Computed values

Calculations on KGeVTe3 (space group #11) with r2SCAN+rVV10 yield an on-site magnetic moment m_V of 2.08 μ_B.
Calculations on TiOI (space group #59) with r2SCAN+U+rVV10 yield an average electron effective mass of 1.30 m₀.
Calculations on Ba3PdIn3Sn2 (space group #189) with DFT-r2SCAN yield a size of the Pd NMR quadrupolar coupling C_Q of 96.4 MHz, a highest ν_NQR(Pd) of 28.9 MHz, a main component V_zz of the EFG tensor at In of -4.70 ×10²¹ V/m², a (V_xx − V_yy)/V_zz at the In site of 0.42, a size of the In NMR quadrupolar coupling C_Q of 87.7 MHz and a highest ν_NQR(In) of 14.4 MHz.
Calculations on Ni3OF5 (space group Pm) with r2SCAN+U yield an average volume per atom of 11.0 Å3/atom.